First-principles data

Crystal & Symmetry & Case & Method & Remark & Result \\
\hline
gas-phase dissociative ionization e⁻ + La(OH)(OEt)2 → La(OEt)2⁺ + OH + 2 e⁻ & - & - & PBE0-D3(BJ)//ωB97X-D3(BJ) & not checked against measurements & thermochemical threshold E$_{th}$(0 K) 9.71 eV \\
alpha-quartz silicon dioxide & - & Ge atom occupying a Si lattice site adjacent to an Al atom occupying a Si lattice site, overall spin moment 1 μB when the defect charge is 0, 0 μB when it is -1 & DD-r²SCAN & - & (0/−1) defect level above the top of the valence band 3.11 eV; (0/−1) defect level below the bottom of the conduction band 7.47 eV \\
HfZrO4 & Pc & W on Hf's site, polar orthorhombic phase, Hf and Zr in alternate (001) planes, charge +1, spin 1/2, about C1 symmetry, nucleus: Hf with 7 O at 2.02 to 2.26 Å, 3.79 Å from the atom with the most spin & DD-PBE0 on HSE06 geometries & hardly checked against measurements for such a metal; the isotropic part lacks core polarization & Hf-177 isotropic HFCC 1.96 MHz; ¹⁷⁷Hf anisotropic hyperfine parameter b (A∥ = a + 2b) 0.23 MHz \\
alpha-Al2O3 & R-3c & C on Al's site next to Ga on Al's site, charge +2, spin 1/2, about C1 symmetry, nucleus: Ga with 5 O at 1.81 to 2.12 Å, part of the defect, 4.26 Å from the atom with the most spin & r²SCAN on HSE06 geometries & - & ⁶⁹Ga quadrupole coupling constant 30.7 MHz; atomic spin population (Voronoi partitioning) 0.000 electrons \\
hafnium monocarbide & No. 225 & stretched along [111], otherwise unconstrained & PBEsol & not checked against measurements; in r2SCAN an instability sets in before the peak & engineering strain corresponding to the ideal tensile strength 35 % \\
S at a subsurface interstitial site of Si-terminated NbSi$_2$(10$\bar{1}$2) & - & S areal density 1.0 nm⁻², energetically preferred site in the top 2.15 Å of the solid & rev-vdW-DF2 & a host atom moved far off its site; metastable, as a structure with a displaced host atom lies over 1 eV lower & largest atomic displacement in the host lattice 1.23 angstrom; host strain energy E$_{strain}$ 4.23 eV \\
alpha-quartz germanium oxide & - & P atom occupying a Ge lattice site adjacent to an Al atom occupying a Ge lattice site, charge +1, spin 1/2, about C1 symmetry, nucleus: O with 1 Al at 1.69 Å and 1 Ge at 1.72 Å, 2.73 Å from the atom with the most spin & r²SCAN on HSE06 geometries & HSE06, which gave the structure, may spread the hole too far & electric quadrupole interaction constant eQV_zz/h of O-17 -5.29 MHz; atomic spin population (Voronoi partitioning) 0.098 electrons \\
crystalline InAlP$_2$ (P-4m2) with 6.8×10²⁰ cm⁻³ of Be impurities at 6.25% In-site occupancy & - & ordered alloy, neutral dopants in a periodic supercell, undoped r2SCAN lattice parameters, without SOC & HSE06 on r²SCAN geometries & this method missed its lab check & Drude optical mass parallel to c for the rigid valence bands of the undoped host with the same number of holes 0.710 m0; optical effective mass in the plane normal to c of the pure host with the Fermi level rigidly shifted to give the same hole density 0.606 m0 \\